Relaxed structures from a DFT study of these cases:
- W on Zn's site with added H near the interface of amorphous HfO2 on amorphous InGaZn4O7
- W on Zn's site near the interface of amorphous HfO2 on amorphous InGaZn4O7

They can include metastable forms and reference structures, such as a clean host or a free molecule. Learned potentials proposed many of the starting structures, and made any amorphous part.

A periodic cell (Ga11HHf40In11O157WZn43, charge +4, net moment 1 μB), relaxed in r2SCAN:
264
Lattice="11 0 0 0 11 0 0 0 26.5684" pbc="T T T"
O 4.375 8.577 0.12
O 10.901 7.118 0.584
O 2.912 6.468 0.659
In 1.555 2.53 0.782
O 6.747 8.973 0.944
O 9.705 9.515 0.9
Zn 0.15 10.809 1.064
Zn 7.317 7.12 1.153
O 6.164 5.551 1.296
Zn 5.891 1.791 1.427
O 1.323 4.457 1.459
Zn 2.845 8.367 1.455
O 1.855 9.972 1.453
O 5.17 10.976 1.534
In 7.972 10.521 1.599
O 10.9 1.599 1.974
Zn 4.42 6.016 1.956
Zn 3.321 0.05 2.147
Zn 10.168 7.962 2.211
O 7.817 1.461 2.284
O 2.664 1.871 2.425
O 5.44 3.244 2.581
O 8.938 4.142 2.626
Zn 5.532 9.16 2.567
Ga 9.332 2.375 2.717
Zn 6.967 4.369 2.655
O 8.426 7.264 2.798
O 4.234 7.803 2.851
Zn 1.492 5.163 3.211
O 3.469 5.417 3.601
O 0.143 6.501 3.647
O 7.065 9.968 3.6
Zn 1.012 1.849 3.669
In 3.763 3.216 3.713
O 10.284 9.165 3.92
O 4.027 10.571 3.997
In 9.094 5.698 4.096
Zn 5.813 0.275 4.369
O 1.754 3.509 4.43
Zn 8.223 8.668 4.433
O 9.989 1.888 4.465
O 7.141 4.886 4.583
Ga 3.643 7.053 4.57
O 2.217 8.352 4.567
Zn 10.177 10.956 4.658
Ga 0.437 7.946 4.763
O 5.058 2.076 5.027
O 1.311 0.309 5.066
Ga 2.765 10.032 5.15
Zn 6.405 3.375 5.419
O 8.312 7.192 5.681
O 5.076 7.395 5.679
Zn 1.093 4.665 5.899
O 10.102 4.955 5.854
Zn 6.564 6.165 6.004
Zn 9.609 3.06 6.054
O 8.959 10.442 6.084
O 2.413 6.076 6.255
O 6.045 10.865 6.391
Ga 1.242 1.341 6.621
O 0.147 7.939 6.581
O 7.807 2.438 6.707
Zn 5.417 9.002 6.676
Zn 4.711 1.33 6.76
Ga 7.735 0.53 6.89
O 0.483 2.965 6.928
O 5.46 4.545 6.865
O 3.319 9.484 6.871
In 9.539 6.545 7.3
Zn 10.225 9.573 7.291
O 2.908 1.137 7.407
Zn 3.781 5.282 7.387
Zn 2.059 7.662 7.505
O 0.281 0.207 7.742
O 7.774 5.47 8.028
O 6.417 8.334 8.306
In 6.697 3.63 8.362
Ga 2.701 10.452 8.442
O 5.282 2.052 8.512
O 7.787 0.299 8.712
Zn 0.69 3.894 8.689
O 9.447 8.402 8.712
O 10.767 5.6 8.772
O 3.601 6.87 8.781
O 2.667 4.112 8.856
O 1.63 9.002 8.932
Zn 3.377 2.331 9.212
Zn 4.696 8.352 9.338
Ga 0.342 0.936 9.444
Zn 5.828 0.529 9.522
In 6.799 6.43 9.553
O 4.288 10.238 9.552
In 7.757 9.366 9.701
O 10.73 2.598 9.808
O 2.139 0.762 9.858
O 5.421 4.878 10.062
In 10.969 8.921 10.191
In 3.381 5.49 10.339
Zn 8.322 1.351 10.401
O 7.449 3.112 10.401
O 10.228 10.875 10.4
Ga 10.306 5.927 10.486
O 6.126 7.952 10.824
O 8.456 6.144 10.956
O 6.94 10.989 11.037
O 4.14 2.037 11.123
O 0.474 7.177 11.172
Zn 5.651 3.303 11.318
O 8.929 8.926 11.457
In 3.49 10.921 11.475
Zn 8.431 4.264 11.642
Zn 10.728 2.623 11.745
O 10.449 4.59 11.784
O 2.379 4.568 11.984
O 1.751 9.812 12.048
O 3.714 6.863 12.092
Zn 2.08 7.935 12.144
Zn 9.49 10.64 12.204
O 9.1 1.555 12.331
Zn 2.724 2.643 12.307
Zn 8.072 7.559 12.414
Ga 5.194 7.907 12.45
O 4.847 9.688 12.628
O 1.017 1.88 12.939
Zn 6.506 10.774 12.883
Zn 0.84 5.206 13.043
O 5.221 3.949 13.151
H 9.98 6.415 13.203
Zn 3.659 5.13 13.424
O 6.502 7.037 13.461
O 3.579 0.695 13.59
O 8.254 4.064 13.582
Zn 1.6 10.993 13.672
O 6.544 1.576 13.795
O 1.288 7.058 13.757
O 10.146 9.736 13.824
Ga 8.299 2.212 13.921
Zn 6.54 5.037 13.96
O 9.591 6.86 13.977
O 2.942 3.112 14.333
O 7.269 9.593 14.266
O 10.969 4.284 14.619
W 0.101 8.336 14.588
Hf 4.787 2.215 14.656
Zn 4.317 10.168 14.661
O 4.458 8.246 14.927
O 1.754 9.296 14.94
Hf 1.122 2.626 14.961
O 9.386 1.427 15.221
O 3.217 5.629 15.206
Hf 9.271 5.095 15.438
O 1.19 0.734 15.523
Hf 8.712 10.262 15.455
O 7.325 5.835 15.572
Hf 6.545 7.799 15.574
Hf 2.711 7.496 15.739
O 4.761 0.693 16.019
O 5.086 3.706 16.04
O 8.197 3.63 16.216
O 0.608 7.318 16.154
O 8.423 8.329 16.238
O 10.536 9.534 16.272
O 7.503 0.431 16.504
O 1.767 3.316 16.765
Hf 3.363 4.594 16.983
O 5.595 6.661 17.037
O 5.9 9.186 17.002
Hf 1.383 10.379 17.065
O 9.67 5.891 17.213
O 2.921 9.04 17.209
Hf 8.687 1.978 17.341
Hf 6.58 4.734 17.421
O 3.057 6.535 17.583
Hf 10.124 7.858 17.61
Hf 5.817 0.163 17.694
O 10.224 0.777 18.086
Hf 4.579 8.054 18.144
O 2.013 0.837 18.18
O 10.123 3.386 18.19
O 7.221 2.966 18.382
O 4.778 4.407 18.463
Hf 0.88 2.397 18.576
O 0.386 9.286 18.624
O 7.598 5.829 18.823
O 7.553 0.466 18.913
O 8.769 8.654 18.923
O 4.762 9.961 18.991
O 5.079 1.56 19.206
O 2.21 3.983 19.165
Hf 9.444 5.081 19.3
O 0.164 6.694 19.254
Hf 9.314 10.609 19.638
O 5.551 7.466 19.825
Hf 4.124 3.306 20.091
Hf 7.6 7.698 20.318
Hf 7.15 2.053 20.377
Hf 1.599 5.574 20.388
O 0.525 2.003 20.503
O 8.559 3.674 20.498
Hf 1.084 8.806 20.451
Hf 4.316 0.04 20.58
O 2.644 7.437 20.622
O 2.366 10.329 20.628
O 8.962 1.178 20.814
O 10.825 4.641 20.852
O 8.902 6.42 20.994
O 3.252 1.741 21.107
O 5.817 3.479 21.102
O 10.821 10.336 21.051
O 8.266 9.544 21.241
O 3.366 4.827 21.337
O 6.128 0.546 21.416
Hf 9.954 2.767 21.667
Hf 4.627 7.391 21.705
Hf 1.523 0.789 21.89
O 4.674 9.468 21.866
O 10.97 7.889 22.02
O 6.661 7.988 22.169
O 1.301 5.8 22.463
O 5.666 5.887 22.6
O 7.75 2.516 22.667
Hf 10.013 5.973 22.671
Hf 6.555 10.039 22.702
O 1.471 3.01 22.826
Hf 9.912 9.826 22.907
O 10.748 1.091 22.994
Hf 6.445 4.079 23.011
O 1.424 9.669 23.017
O 10.156 3.969 23.312
Hf 2.734 4.4 23.288
O 3.537 7.408 23.392
O 8.141 5.466 23.499
Hf 1.507 7.634 23.507
O 4.541 3.425 23.61
O 8.263 10.828 23.564
O 2.496 0.84 23.711
O 8.903 8.125 23.702
Hf 7.036 7.097 24.13
O 5.695 0.591 24.211
O 10.907 6.709 24.549
O 6.076 8.921 24.503
Hf 0.364 2.445 24.555
Hf 7.689 1.456 24.653
Hf 4.071 1.798 24.848
O 2.381 5.699 24.84
O 10.689 9.715 24.821
O 7.101 3.529 25
Zn 9.027 4.107 25.038
Hf 1.816 10.402 25.006
O 9.454 2.061 25.196
O 5.548 6.076 25.223
O 2.333 2.989 25.345
O 2.072 8.397 25.314
Hf 3.864 7.128 25.481
Hf 9.808 8.113 25.711
O 3.63 0.002 25.815
O 10.911 4.1 25.797
O 8.12 7.062 25.919
O 0.843 0.921 26.023
Hf 5.532 10.148 26.115
O 7.24 0.375 26.316
Zn 5.842 4.372 26.303
O 4.992 2.597 26.409
Hf 1.042 5.655 26.435

A periodic cell (Ga11HHf40In11O157WZn43, net moment 1 μB), relaxed in r2SCAN:
264
Lattice="11 0 0 0 11 0 0 0 26.5684" pbc="T T T"
O 4.386 8.581 0.07
O 10.92 7.092 0.537
O 2.942 6.429 0.635
In 1.494 2.522 0.841
O 6.744 8.949 0.924
O 9.706 9.474 0.873
Zn 7.333 7.102 1.126
Zn 0.106 10.8 1.076
O 1.896 9.976 1.158
O 6.176 5.54 1.278
Zn 2.882 8.356 1.438
Zn 5.894 1.777 1.452
O 1.262 4.473 1.453
O 5.179 10.963 1.48
In 7.977 10.482 1.605
O 10.858 1.572 1.994
Zn 4.434 5.979 1.965
Zn 3.321 0.038 2.077
Zn 10.158 7.905 2.191
O 7.796 1.441 2.251
O 2.639 1.826 2.435
O 5.372 3.26 2.522
O 8.896 4.126 2.623
Zn 5.526 9.13 2.562
Zn 6.92 4.351 2.676
Ga 9.289 2.362 2.75
O 8.41 7.253 2.765
O 4.215 7.778 2.823
Zn 1.473 5.173 3.204
O 3.458 5.387 3.562
O 0.112 6.516 3.605
O 7.045 9.957 3.577
Zn 0.978 1.829 3.689
In 3.744 3.191 3.739
O 10.275 9.176 3.871
O 4 10.543 3.922
In 9.041 5.704 4.093
Zn 5.78 0.229 4.396
O 1.712 3.506 4.382
O 9.95 1.872 4.476
O 2.195 8.365 4.485
Zn 8.222 8.721 4.49
O 7.091 4.879 4.581
Ga 3.588 7 4.603
Ga 0.42 7.956 4.734
Zn 10.162 10.94 4.692
O 1.288 0.289 5.035
O 5.057 2.043 5.003
Ga 2.76 10.023 5.124
Zn 6.41 3.348 5.463
O 5.068 7.385 5.646
O 8.294 7.2 5.652
O 10.062 4.955 5.823
Zn 1.048 4.673 5.853
Zn 9.576 3.057 6.081
O 2.4 6.085 6.096
Zn 6.536 6.138 6.056
O 8.911 10.356 6.063
O 6.009 10.817 6.39
Ga 1.23 1.349 6.587
O 0.141 7.948 6.552
O 7.789 2.402 6.699
Zn 4.727 1.34 6.775
O 5.383 4.477 6.844
Zn 5.338 8.94 6.777
O 3.283 9.47 6.845
Ga 7.707 0.489 6.879
O 0.478 2.983 6.876
O 2.896 1.114 7.341
Zn 3.709 5.262 7.332
In 9.504 6.562 7.29
Zn 10.233 9.578 7.336
Zn 1.997 7.692 7.471
O 0.171 0.289 7.677
O 7.666 5.544 7.925
In 6.633 3.663 8.402
Ga 2.708 10.493 8.434
O 5.259 2.023 8.542
O 6.218 8.35 8.475
Zn 0.686 3.886 8.646
O 3.447 6.842 8.6
O 7.758 0.276 8.705
O 10.762 5.586 8.691
O 9.456 8.402 8.729
O 2.646 4.11 8.807
O 1.556 9.101 8.885
Zn 3.389 2.369 9.23
Ga 0.313 0.978 9.391
Zn 4.436 8.301 9.45
Zn 5.851 0.477 9.533
In 6.775 6.492 9.549
O 4.254 10.259 9.579
O 2.117 0.849 9.807
O 10.674 2.634 9.773
In 7.826 9.377 9.78
O 5.375 4.96 10.062
Zn 8.336 1.442 10.349
In 3.298 5.561 10.283
In 0.006 8.951 10.29
O 7.395 3.173 10.444
Ga 10.369 5.92 10.425
O 10.19 10.948 10.358
O 8.533 6.109 10.85
O 0.668 7.082 11.041
O 6.64 8.008 11.024
O 7.044 0.043 11.081
O 4.131 2.096 11.166
O 3.877 7.462 11.313
Zn 5.592 3.436 11.383
In 3.478 0.015 11.494
O 9.154 8.936 11.505
Zn 8.476 4.295 11.649
Zn 10.766 2.658 11.716
O 10.5 4.599 11.753
O 2.46 4.651 11.977
O 1.736 9.917 11.97
Zn 2.135 8.04 12.11
Zn 9.504 10.756 12.18
O 9.091 1.707 12.33
Zn 2.69 2.742 12.298
Zn 8.221 7.464 12.333
Ga 5.321 8.055 12.322
O 4.905 9.818 12.612
Zn 0.779 5.48 12.91
Zn 6.547 10.898 12.907
O 1.013 1.928 12.968
H 0.26 8.338 13.113
O 5.135 4.058 13.261
O 6.443 7.12 13.501
O 8.244 4.21 13.626
O 2.113 6.773 13.573
O 3.552 0.77 13.665
Zn 3.442 5.103 13.726
Zn 1.471 10.991 13.664
O 6.542 1.691 13.855
Ga 8.299 2.352 13.905
Zn 6.508 5.155 13.947
O 9.977 10.151 13.928
O 9.585 6.945 13.958
O 2.903 3.218 14.365
O 7.072 9.722 14.442
W 10.576 8.4 14.635
Zn 4.42 10.261 14.615
Hf 4.755 2.279 14.706
O 10.941 4.374 14.658
O 1.475 9.322 14.819
O 4.42 8.344 14.916
Hf 1.075 2.712 14.968
O 9.342 1.609 15.266
Hf 9.302 5.298 15.407
Hf 2.571 7.623 15.388
Hf 8.641 10.387 15.482
O 1.144 0.819 15.557
O 3.129 5.715 15.646
O 7.274 5.927 15.624
Hf 6.485 7.857 15.574
O 0.484 7.321 16.01
O 4.789 0.713 16.059
O 5.042 3.709 16.143
O 8.528 8.315 16.073
O 8.233 3.824 16.29
O 10.453 9.646 16.373
O 7.498 0.566 16.605
O 1.746 3.31 16.816
O 5.405 6.625 17.038
Hf 1.352 10.365 16.975
O 2.761 8.83 17.147
O 5.925 9.14 17.086
Hf 8.735 2.12 17.29
Hf 3.324 4.596 17.265
O 9.698 5.938 17.31
Hf 6.562 4.75 17.409
Hf 5.812 0.121 17.726
Hf 10.212 7.889 17.656
O 10.205 0.867 18.105
O 2.024 0.768 18.151
O 10.172 3.422 18.221
Hf 4.432 7.963 18.184
O 7.265 2.952 18.412
O 2.982 6.283 18.413
Hf 0.899 2.326 18.549
O 4.883 4.314 18.581
O 0.328 9.446 18.643
O 7.551 5.856 18.843
O 8.751 8.651 18.859
O 4.602 9.926 18.941
O 7.487 0.315 19.032
O 5.077 1.514 19.235
O 2.302 3.831 19.204
Hf 9.403 5.047 19.302
O 0.316 6.962 19.299
Hf 9.339 10.605 19.597
O 5.553 7.496 19.819
Hf 4.176 3.235 20.147
Hf 1.8 5.686 20.161
Hf 7.611 7.694 20.267
Hf 7.187 1.999 20.393
Hf 1.056 8.806 20.425
O 0.637 1.987 20.517
O 8.575 3.688 20.537
O 2.369 10.336 20.623
Hf 4.324 10.976 20.587
O 10.927 4.697 20.701
O 9.028 1.202 20.762
O 2.682 7.57 20.753
O 8.973 6.451 20.933
O 5.868 3.428 21.14
O 10.844 10.353 21.07
O 3.335 1.672 21.24
O 3.5 4.954 21.244
O 8.329 9.526 21.229
O 6.148 0.51 21.425
Hf 10.06 2.768 21.601
Hf 4.668 7.37 21.697
Hf 1.57 0.737 21.926
O 4.695 9.447 21.895
O 10.963 7.966 22.045
O 6.7 7.98 22.135
O 1.362 5.878 22.345
O 5.737 5.874 22.597
Hf 10.141 5.951 22.559
O 7.773 2.478 22.667
Hf 6.593 10.027 22.71
O 10.783 1.159 22.94
O 1.623 3.117 22.875
Hf 9.918 9.832 22.895
Hf 6.516 4.064 23.012
O 1.542 9.713 23.057
O 10.253 3.978 23.212
Hf 2.841 4.549 23.172
O 8.233 5.473 23.445
O 3.591 7.331 23.398
Hf 1.562 7.682 23.454
O 8.291 10.858 23.531
O 4.58 3.459 23.616
O 8.877 8.195 23.724
O 2.323 0.936 23.854
Hf 7.088 7.076 24.098
O 5.728 0.577 24.204
Hf 0.495 2.413 24.534
O 10.94 6.718 24.464
O 6.111 8.894 24.482
Hf 7.731 1.465 24.654
O 2.418 5.655 24.816
O 10.721 9.707 24.8
Hf 4.065 1.845 24.855
Zn 9.12 4.109 24.938
O 7.18 3.55 24.984
O 9.521 2.072 25.111
Hf 1.836 10.379 25.144
O 5.592 6.063 25.207
O 2.088 8.336 25.298
O 2.393 2.938 25.525
Hf 3.897 7.095 25.479
O 10.971 4.092 25.722
Hf 9.833 8.095 25.672
O 3.688 0.007 25.761
O 8.156 7.024 25.896
O 0.798 0.907 26.061
Hf 5.576 10.149 26.077
O 7.319 0.318 26.281
Zn 5.909 4.363 26.293
O 5.115 2.56 26.357
Hf 1.077 5.638 26.402

A periodic cell (Ga11HHf40In11O157WZn43, net moment 1 μB), relaxed in r2SCAN:
264
Lattice="11 0 0 0 11 0 0 0 26.5684" pbc="T T T"
O 4.365 8.579 0.102
O 10.885 7.088 0.55
O 2.913 6.449 0.66
In 1.486 2.503 0.847
O 6.73 8.962 0.939
O 9.696 9.483 0.862
Zn 7.318 7.113 1.146
Zn 0.126 10.78 1.092
O 6.168 5.543 1.282
O 1.876 9.965 1.339
Zn 5.888 1.782 1.453
O 1.274 4.456 1.478
Zn 2.869 8.356 1.489
O 5.159 10.973 1.497
In 7.976 10.489 1.611
O 10.864 1.565 2.001
Zn 4.429 5.99 1.971
Zn 3.315 0.043 2.139
Zn 10.161 7.922 2.201
O 7.798 1.442 2.275
O 2.641 1.843 2.456
O 5.392 3.265 2.535
O 8.912 4.126 2.629
Zn 5.529 9.145 2.594
Zn 6.936 4.365 2.68
Ga 9.3 2.36 2.76
O 8.416 7.254 2.773
O 4.236 7.777 2.846
Zn 1.478 5.167 3.227
O 3.463 5.396 3.583
O 0.131 6.521 3.605
O 7.066 9.96 3.59
Zn 0.991 1.841 3.71
In 3.755 3.206 3.744
O 10.297 9.175 3.872
O 4.044 10.544 3.961
In 9.069 5.707 4.102
Zn 5.825 0.275 4.383
O 1.732 3.517 4.414
O 9.976 1.873 4.486
O 2.224 8.356 4.516
Zn 8.248 8.723 4.508
O 7.118 4.888 4.587
Ga 3.626 7.003 4.62
Ga 0.442 7.956 4.737
Zn 10.199 10.938 4.7
O 5.072 2.066 5.009
O 1.312 0.286 5.059
Ga 2.788 10.02 5.143
Zn 6.429 3.363 5.458
O 5.119 7.386 5.631
O 8.337 7.189 5.658
O 10.113 4.96 5.828
Zn 1.105 4.684 5.903
Zn 9.623 3.069 6.089
Zn 6.581 6.149 6.082
O 8.953 10.34 6.069
O 2.466 6.092 6.189
O 6.068 10.865 6.377
Ga 1.244 1.339 6.62
O 0.176 7.927 6.552
O 7.83 2.409 6.699
Zn 5.455 8.983 6.658
Zn 4.743 1.344 6.771
O 3.361 9.458 6.844
Ga 7.774 0.495 6.887
O 0.517 2.986 6.901
O 5.425 4.496 6.863
In 9.548 6.556 7.305
Zn 10.294 9.56 7.346
O 2.919 1.099 7.352
Zn 3.766 5.265 7.431
Zn 2.077 7.696 7.488
O 0.154 0.304 7.697
O 7.731 5.497 7.947
O 6.47 8.325 8.248
In 6.692 3.624 8.373
Ga 2.772 10.461 8.431
O 5.28 2.025 8.538
O 7.832 0.276 8.715
Zn 0.69 3.844 8.693
O 10.734 5.524 8.733
O 3.553 6.9 8.74
O 9.521 8.37 8.735
O 1.558 9.11 8.824
O 2.659 4.124 8.867
Zn 3.403 2.361 9.248
Zn 4.749 8.325 9.271
Ga 0.362 0.898 9.439
Zn 5.896 0.488 9.51
O 4.331 10.225 9.537
In 6.853 6.393 9.592
In 7.808 9.316 9.714
O 2.177 0.792 9.816
O 10.71 2.553 9.806
O 5.371 4.919 10.065
In 0.049 8.868 10.278
Zn 8.352 1.403 10.381
O 7.452 3.156 10.419
In 3.286 5.573 10.359
O 10.306 10.826 10.438
Ga 10.41 5.892 10.475
O 6.142 7.99 10.739
O 8.552 6.142 10.947
O 0.804 7.029 10.956
O 7.021 -0.001 11.059
O 4.146 2.066 11.166
Zn 5.643 3.37 11.32
O 8.964 8.872 11.466
In 3.567 10.949 11.473
Zn 10.791 2.606 11.743
Zn 8.5 4.273 11.654
O 10.508 4.557 11.774
O 2.362 4.618 12.049
O 1.863 9.838 12.014
O 3.802 6.892 12.116
Zn 9.45 10.64 12.183
O 9.129 1.608 12.318
Zn 2.74 2.719 12.332
Zn 2.122 7.952 12.26
Ga 5.314 7.924 12.385
Zn 8.429 7.412 12.573
O 4.906 9.692 12.639
H 10.972 8.334 12.769
Zn 6.551 10.781 12.896
O 1.064 1.888 12.972
Zn 0.746 5.348 13.077
O 5.244 3.968 13.181
Zn 3.698 5.217 13.391
O 6.597 7.089 13.444
O 3.63 0.702 13.626
O 8.291 4.126 13.614
Zn 1.631 10.992 13.662
O 6.593 1.59 13.817
Ga 8.333 2.269 13.891
Zn 6.567 5.095 13.933
O 1.433 7.032 13.868
O 10.004 9.96 13.904
O 9.618 6.919 14.134
O 2.985 3.125 14.406
O 7.157 9.643 14.396
W 10.989 8.405 14.459
Zn 4.342 10.152 14.648
Hf 4.825 2.216 14.658
O 10.976 4.296 14.676
O 1.7 9.342 14.926
Hf 1.152 2.665 14.969
O 4.432 8.257 15.01
O 3.317 5.652 15.205
O 9.356 1.527 15.261
Hf 9.331 5.269 15.387
O 1.176 0.787 15.542
Hf 8.669 10.312 15.505
O 7.302 5.886 15.579
Hf 6.52 7.832 15.566
Hf 2.601 7.481 15.698
O 4.781 0.721 16.047
O 5.153 3.708 16.056
O 0.545 7.342 16.134
O 8.222 3.781 16.271
O 8.374 8.389 16.315
O 10.481 9.612 16.293
O 7.51 0.514 16.6
O 1.784 3.343 16.813
Hf 3.403 4.598 16.924
O 5.878 9.194 17.042
Hf 1.349 10.375 17.01
O 5.582 6.651 17.066
O 2.845 9.014 17.219
Hf 8.713 2.101 17.274
O 9.647 5.941 17.273
Hf 6.593 4.761 17.384
Hf 10.101 7.92 17.54
O 3.011 6.498 17.582
Hf 5.804 0.157 17.717
O 10.167 0.854 18.127
Hf 4.518 8.049 18.111
O 1.97 0.823 18.178
O 10.146 3.442 18.219
O 7.204 2.915 18.375
O 4.765 4.384 18.465
Hf 0.876 2.393 18.584
O 0.303 9.37 18.614
O 7.562 5.832 18.872
O 7.449 0.32 19.041
O 8.764 8.645 18.963
O 4.677 9.958 18.984
O 5.043 1.558 19.227
O 2.187 3.935 19.261
Hf 9.423 5.107 19.3
O 0.236 6.803 19.314
Hf 9.295 10.615 19.605
O 5.519 7.479 19.808
Hf 4.118 3.299 20.073
Hf 1.609 5.603 20.349
Hf 7.574 7.686 20.294
Hf 7.132 2.018 20.358
Hf 1.03 8.772 20.385
O 0.531 2.012 20.537
O 8.534 3.677 20.485
Hf 4.28 0.016 20.582
O 2.649 7.48 20.593
O 2.33 10.31 20.604
O 8.949 1.175 20.807
O 10.818 4.672 20.841
O 8.91 6.442 20.99
O 3.235 1.72 21.145
O 5.806 3.449 21.113
O 10.81 10.33 21.058
O 3.452 4.96 21.275
O 8.261 9.534 21.284
O 6.083 0.544 21.445
Hf 9.932 2.766 21.651
Hf 4.604 7.36 21.67
Hf 1.508 0.744 21.88
O 4.639 9.448 21.876
O 10.946 7.944 22.037
O 6.628 7.976 22.15
O 1.313 5.866 22.414
O 5.67 5.868 22.604
Hf 10.035 5.964 22.643
O 7.765 2.505 22.667
Hf 6.526 10.034 22.704
O 1.592 3.157 22.908
Hf 9.846 9.807 22.864
O 10.754 1.146 22.96
Hf 6.47 4.06 23.001
O 1.536 9.7 23.039
Hf 2.845 4.551 23.219
O 10.188 3.971 23.282
O 3.514 7.319 23.375
O 8.149 5.455 23.467
Hf 1.493 7.687 23.494
O 4.56 3.438 23.632
O 8.24 10.825 23.569
O 8.865 8.114 23.692
O 2.333 0.941 23.79
Hf 7.018 7.076 24.1
O 5.691 0.58 24.221
Hf 0.459 2.428 24.536
O 10.903 6.7 24.513
O 6.064 8.9 24.494
Hf 7.698 1.451 24.669
O 10.694 9.657 24.756
Hf 4.039 1.828 24.868
O 2.389 5.656 24.861
O 7.135 3.536 24.993
Zn 9.071 4.072 25.002
O 9.486 2.048 25.135
Hf 1.801 10.398 25.057
O 5.532 6.064 25.215
O 2.07 8.371 25.312
O 2.357 2.922 25.525
Hf 3.849 7.117 25.491
Hf 9.792 8.087 25.685
O 10.934 4.073 25.777
O 3.636 10.99 25.765
O 8.103 7.04 25.897
O 0.783 0.881 26.043
Hf 5.537 10.147 26.104
O 7.276 0.336 26.307
Zn 5.871 4.363 26.302
O 5.066 2.564 26.378
Hf 1.047 5.624 26.441
